DFT results

* Cs2KRbAu2P2 (Pm): r2SCAN meta-GGA average distance from Rb to its 15 nearest neighbors 3.870 angstrom, average distance from K to its 15 nearest neighbors 3.873 angstrom